Computed values

crystal, symmetry, case, functional, calculated energy band gap [eV], experimental value
Mn3PtS8, R-3m, -, HSE06 hybrid DFT, 0.40, -
YTi2Co2, I4/mmm, "(100) surface, 8.2 Å film", HSE06 hybrid DFT, 0.00, -
Y₂VIr₂Rh, "C2/m, No. 12", -, GGA-PBEsol, 0.00, -
Ir₂Rh (001), "Immm, No. 71", 16.2 Å slab, GGA-PBEsol, 0.00, -
BaFeRhP₂ (100), "I4̄m2, No. 119", 7.7 Å slab, HSE06 hybrid DFT, 0.00, -
AlSb, P42/mnm, "(101) surface, 11.3 Å film", r2SCAN+D3(BJ), 1.14, "bulk AlSb (zincblende, F-43m): band gap = 1.63 eV"
Ag₄Zn₂SnSiO₈, "P1, No. 1", -, HSE06 hybrid DFT, 1.69, -
Ba₂EuCu₆Al₃, "C2/m, No. 12", -, HSE06 hybrid DFT, 0.00, -
InAlTe₂ (112̄0), "R3m, No. 160", 6.1 Å slab, HSE06 hybrid DFT, 0.97, -
Zr₃MnIn₆, "Pm, No. 6", -, HSE06 hybrid DFT, 0.00, -
AgCuSn, F-43m, "(110) surface, 10.7 Å film", HSE12s, 0.00, -
Zr₄VCN₄, "I4mm, No. 107", -, PBEsol+DMFT, 0.00, -
Cs₅CuBi₂, "R3̄m, No. 166", -, PBEsol+D3(BJ), 0.74, -
L21 TaCo₂Ga (110), -, 8.3 Å slab, DFT-LDA, 0.00, -
Tl₃Cd₂I₇ (010), "Pbam, No. 55", 14.7 Å slab, DFT-LDA, 1.95, -
Ga₅PAs₂Sb₂ (100), "I4̄m2, No. 119", 8.2 Å slab, SOGGA, 0.51, -
Mo₂Ru₃Ni (112̄0), "P3m1, No. 156", 6.8 Å slab, r2SCAN+rVV10, 0.00, -
zinc perrhenate (ZnRe₂O₈), "P3̄m1, No. 164", -, HSE06+D3(BJ), 5.33, -
LiSn3BiTe5, R3m, "(11-20) surface, 8.8 Å film", HSEsol, 1.05, -
Sb6Se4Te5, C2/m, "sheet, 1 layer", TASK, 0.88, -
TaSn₂ (112̄0), "P6₂22, No. 180", 3.6 Å slab, HSE06 hybrid DFT, 0.00, -
niobium(III) oxide (Nb₂O₃), "R3̄, No. 148", "(0001) facet, 9.6 Å slab", N12-SX, 0.95, -
Y₃PtPd₂In₃ (101̄0), "P6̄2m, No. 189", 13.1 Å slab, HSE12s, 0.00, -
Y2RhAl4Ge2, I4/mmm, "(100) surface, 8.3 Å film", r2SCAN meta-GGA, 0.00, -
magnesium orthogermanate (Mg₂GeO₄), "R3̄, No. 148", -, HSE06 hybrid DFT, 5.27, "Mg2GeO4 (spinel, Fd-3m): optical gap = 5.1 eV (film, spectroscopic ellipsometry)"
Al₅InPAs₅, "R3, No. 146", -, HSE06 hybrid DFT, 2.31, -
Zr3PtCu2Al3, P-62m, "(10-10) surface, 11.4 Å film", HSE12s, 0.00, -
SrHOBr (010), "C2/m, No. 12", 10.6 Å slab, GGA-PBEsol, 4.03, -
Zr₂VTe₆, "C2/m, No. 12", -, r2SCAN+rVV10, 0.00, -
Y₆GaSn₂ (101̄0), "P6̄2m, No. 189", 21.3 Å slab, BEEF-vdW, 0.00, -
In₅Sn₂Bi₄, "P2/m, No. 10", -, DFT-LDA, 0.00, -
Y₆AlTe₂ (101̄0), "P6̄2m, No. 189", 7.1 Å slab, HISS, 0.00, -